DFT results

When a hydrogen-on-oxygen substitution (HO) (site 1 of 2) in Mg2SiO4 in P-3m1 (1-in-24 replacement) is calculated with r2SCAN, the substitution energy is 7.65 eV. We ran r2SCAN on a carbon-on-boron substitution (CB) in CaNi4B in P6/mmm (1-in-6 replacement) and found that its substitution energy is 0.84 eV.